## Y2Mn3Si5 [P4/mnc]
r2SCAN results
saturation magnetic polarisation Js: 0.13 T
spin polarization at the Fermi level: 8 %

## trigonal Rb3Zn2VF9 [P-3m1]
r2SCAN+U results
saturation magnetic polarisation Js: 0.17 T

## RhPtCu [P3m1]
r2SCAN results
saturation magnetic polarisation Js: 0.14 T
spin polarization at the Fermi level: 4 %

## monoclinic Os2O3F7 [P2_1/c]
r2SCAN+rVV10 results
saturation magnetic polarisation Js: 0.11 T

## orthorhombic MgMnVS4 [Imm2]
r2SCAN results
saturation magnetic polarisation Js: 0.52 T
spin polarization at the Fermi level: 100 %

## orthorhombic Mn3SiC [Cmcm]
r2SCAN results
saturation magnetic polarisation Js: 1.58 T
spin polarization at the Fermi level: -37 %

## tetragonal FeRh3Al4 [P4/mmm]
r2SCAN results
saturation magnetic polarisation Js: 0.059 T
spin polarization at the Fermi level: -2 %

## hexagonal EuSnSi3O9 [P-6c2]
r2SCAN results
saturation magnetic polarisation Js: 0.44 T

## cubic Co2NbIn [Fm-3m]
r2SCAN results
saturation magnetic polarisation Js: 0.40 T
spin polarization at the Fermi level: 95 %

## orthorhombic KNiUS3 [Cmcm]
r2SCAN results
saturation magnetic polarisation Js: 0.084 T
spin polarization at the Fermi level: 100 %

## LiMnInF6 [P42nm]
r2SCAN+U results
saturation magnetic polarisation Js: 0.52 T

## monoclinic Rb2TlPuSe4 [P2/m]
r2SCAN+rVV10 results
saturation magnetic polarisation Js: 0.22 T
spin polarization at the Fermi level: 38 %

## trigonal CsCrVI6 [P312]
r2SCAN+U+rVV10 results
saturation magnetic polarisation Js: 0.18 T

## Ti2NbMo [F-43m]
r2SCAN results
saturation magnetic polarisation Js: 0.39 T
spin polarization at the Fermi level: 31 %

## trigonal LiCaCeCl6 [P-31c]
r2SCAN+U results
saturation magnetic polarisation Js: 0.049 T

## cubic MgNi3B [Pm-3m]
r2SCAN results
saturation magnetic polarisation Js: 0.11 T
spin polarization at the Fermi level: -5 %

## trigonal Ag6SbO6 [P-31c]
r2SCAN results
saturation magnetic polarisation Js: 0.063 T
spin polarization at the Fermi level: -88 %

## cubic Cr3GaC [Pm-3m]
r2SCAN results
saturation magnetic polarisation Js: 1.39 T
spin polarization at the Fermi level: -1 %

## monoclinic K3NpBr6 [P2_1/c]
r2SCAN+U results
saturation magnetic polarisation Js: 0.12 T

## monoclinic V3O5F [Pc]
r2SCAN+U results
saturation magnetic polarisation Js: 0.51 T

## tetragonal TiAu4Zn5 [P4/mmm]
r2SCAN results
saturation magnetic polarisation Js: 0.074 T
spin polarization at the Fermi level: -2 %

## monoclinic K2NaCeCl6 [P2_1/c]
r2SCAN+U results
saturation magnetic polarisation Js: 0.039 T

## rhombohedral MgNiMn3O8 [R-3m]
r2SCAN+U results
saturation magnetic polarisation Js: 0.58 T

## tetragonal Sc5Al [P4/mmm]
r2SCAN results
saturation magnetic polarisation Js: 0.14 T
spin polarization at the Fermi level: 35 %